bare Mo(110) surface, surface Mo atom (bonded to 10 Mo, and to O of the adsorbate; 0.1 Å above the adsorbate-free surface's top heavy atom; one of 3 alike) beside the adsorbed product of the step OH* → O* + H* (earlier: OH is adsorbed alone), areal coverage of 0.89 per square nanometer by RPBE ΔSCF on r2SCAN+rVV10 geometries (remark: the product may have lower forms) -> Mo 3d5/2 core-electron binding energy (CEBE) from E_F on a scale anchored to one measured line 227.97 eV, Mo 3d5/2 core-level shift with respect to the substrate line 0.07 eV
4H-silicon carbide, hydrogen–arsenic complex (H_i–As_Si), 4H polytype, charge +1, spin 1/2, on the quasi-cubic site of Si, about Cs symmetry, nucleus: Si with 4 C at 1.87 to 1.88 Å and 1 H at 2.10 Å, 3.23 Å from the atom with the most spin, mean of 2 alike by DD-PBE0 on HSE06 geometries (remark: this charge is never the stable one; the isotropic part lacks core polarization) -> ²⁹Si isotropic hyperfine coupling constant -34.3 MHz, A_dip(²⁹Si) (A∥ = A_iso + 2A_dip) -1.27 MHz
bare Co(0001) surface, surface Co atom (bonded to 9 Co, and to Cl and Hf of the adsorbate; 0.1 Å above the adsorbate-free surface's top heavy atom) beside the adsorbed product of the step HfCl4 → HfCl3* + Cl*, areal coverage of 1.19 per square nanometer by RPBE ΔSCF on r2SCAN+rVV10 geometries (remark: its lab check passed, but had no case like this; its calibration, in a metal, may not carry over; the product may have lower forms; about the mean of a spin-split line) -> Co 2p3/2 core-electron binding energy (CEBE) from E_F on a scale anchored to one measured line 778.12 eV
low-density a-InGaZnO4 model with ρ = 5.24 g·cm⁻³, Zn atom (bonded to 3 O; to 4 O without the defect; 2.92 Å from the defect) at an O vacancy (charge 0; the missing O was bonded to 1 In and 2 Zn; nearest metals In at 1.7 Å, Zn at 1.7 Å, Zn at 2.9 Å, Ga at 3.1 Å and Ga at 3.3 Å) by r2SCAN (remark: such values missed their lab check; a learned potential made the glass) -> ⁶⁷Zn C_Q 52.3 MHz, quadrupole asymmetry parameter η 0.14
a-In–Ga–Zn–O with cation ratio In:Ga:Zn = 1:1:4, O atom (bonded to 3 In and 1 Zn; 3.87 Å from the defect) at interstitial H (charge -1; as H on metal; nearest metals In at 1.8 Å, Ga at 2.4 Å, Zn at 2.6 Å, Zn at 2.7 Å and Ga at 3.3 Å) by r2SCAN (remark: such values missed their lab check; a learned potential made the glass; usually not the lowest form at this charge) -> nuclear quadrupole coupling constant C_Q of ¹⁷O 2.25 MHz, quadrupole asymmetry parameter η 0.81
added fluorine atom in amorphous Ta36Si14N50, in one cell, at the highest saddle of the easiest endless path, with nearby atoms Si 1.88, Ta 2.07, Si 2.16 Å away, without zero-point energy by RPBE on rescaled r2SCAN geometries (remark: not checked against measurements; for H in metallic glasses such barriers are mostly above the measured ones; a learned potential made the glass) -> E_a for permeation from F2(g) per atom -1.06 eV, diffusion activation energy E_D 2.43 eV
t-Hf0.75Zr0.25O2:Ga (P42/nmc) with 6.25% Ga on the cation sublattice and 1.56% charge-compensating V_O on the O sublattice, fully relaxed Hf23Zr7Ga2O63 supercell, one special quasi-random structure by r2SCAN+rVV10 (remark: the tetragonal cell is distorted, and is tetragonal only on average) -> mean Bader charge on Ga atoms 1.97 e, mean Bader charge on Hf atoms 2.73 e, mean Bader charge on Zr atoms 2.70 e, mean Bader charge on O atoms -1.36 e
Nb7B6C3 (space group Cmmm), r2SCAN structure, axes a < c < b by r2SCAN + SOC + Boltzmann transport with a constant mean free path (remark: not checked against measurements) -> transverse Lorentz-force magnetoresistance Δρ/ρ (mean over three axes, B × MFP = 100 T nm) 5.4 %, transverse Lorentz-force magnetoresistance Δρ/ρ (mean over three axes, B × MFP = 1000 T nm) 110 %, orbital Δρ/ρ (B ∥ I, three-axis average, Bℓ = 100 T nm) 2.5 %, orbital Δρ/ρ (B ∥ I, three-axis average, Bℓ = 1000 T nm) 29 %
amorphous TiO2 with 4.1 OH per nm², reaction OH* + EtOH → OEt* + H2O (EtOH = ethanol), 1.46 nm² cell, gas at 10 Pa by transition-state theory on rev-vdW-DF2//r2SCAN+rVV10 (remark: not checked against measurements; one patch of a glass that a learned potential made) -> Arrhenius activation energy for product desorption into the gas phase at 250 °C 0.52 eV, log10 of the first-order rate constant for desorption of the gaseous product in s⁻¹ at 250 °C 11.0
gas-phase reaction PH2(tBu) → PH + isobutane by CCSD(T)//PBE0-D3(BJ) (remark: not checked against measurements) -> heat of reaction at 298 K (ΔH, negative if exothermic) 189.4 kJ mol⁻¹
amorphous Al2O3 surface with an OH density of 7.2 nm⁻², full inhibitor layer of pinacolborane (bound by HBpin + H* → BC6H12O2* + H2), inhibitor coverage 2.7 nm⁻² (molecules), 1.11 nm² cell by rev-vdW-DF2//r2SCAN+rVV10 (remark: r2SCAN+rVV10 missed its lab check on layers' densities and losses; one patch of a glass that a learned potential made; the slab has a lower form) -> mean reaction energy per molecule -1.56 eV, reaction energy for returning the most weakly bound molecule to the layer -1.38 eV
third transition state in the aqueous cleavage of the Si-O bond of Si(NH2)2(OH)-OSiH3 (a cluster model of silicon oxynitride) by HF2⁻, 3 further explicit waters, etchant at 1 mol/L, associative path; at this point: 2 H transfers by ωB97M-V/SMD//B3LYP-D4 -> Si(central)–O(leaving) Wiberg index 0.56, IAO charge on the central Si atom 1.82 e, q_IAO(leaving O) -1.05 e
dried amorphous SiO2 surface exposing strained Si sites (free OH density 1.4 nm⁻²), reaction PH2(tBu) → PH2* + tBu* (opening one of the surface's Si-O bonds; PH2(tBu) = (tert-butyl)phosphine), A = 1.45 nm², P = 10 Pa by transition-state theory on r2SCAN+rVV10 (remark: this method missed its lab check on sticking probabilities; one patch of a glass that a learned potential made; the product can fall back, so it assumes a further step that takes 1 s; the slab has a lower form; with estimated vibrations) -> log10 of net reaction events per site per second at 150 °C, disregarding competing reactions -9.5, log10 of net reaction events per site per second at 250 °C, disregarding competing reactions -7.4, log10 of net reaction events per site per second at 350 °C, disregarding competing reactions -7.9, log10 of net reaction events per site per second at 450 °C, disregarding competing reactions -8.6
rutile GeO2 (space group P42/mnm), interstitial W by r2SCAN (remark: this charge state isn't settled) -> closest tungsten–oxygen distance, charge state +3 1.89 Å, closest tungsten–oxygen distance, charge state +2 1.94 Å
CH3CH adsorbed at the Ru/Si-terminated (110) face of CsCl-type RuSi by rev-vdW-DF2 -> minimum adsorbate–surface C–Si distance 1.87 Å, minimum adsorbate–surface C–Ru distance 2.17 Å, minimum adsorbate–surface H–Ru distance 1.84 Å, longest intra-adsorbate C-H bond length 1.19 Å, d(C–C) in the adsorbate 1.53 Å
Si-terminated fluorite CoSi2(111) / C54 TiSi2(001) junction, bottom layer first, surface-cell ratio 7:4, at most 2.3% strain, each crystal's close-packed direction rotated by 10° relative to that of the one below, lattice parameters ordered a < b < c by PBEsol + Landauer transport (remark: the same calculation in r2SCAN missed its lab check on sharp joins of pure metals; an idealized interface) -> specific resistance 2.18 fΩ m², mean electron reflectivity (incidence from the lower CoSi2) 68.5 %, mean backscattering probability for electrons from the upper TiSi2 48.2 %, Landauer–Büttiker conductance per unit area 0.2673 ×10¹⁵ S/m²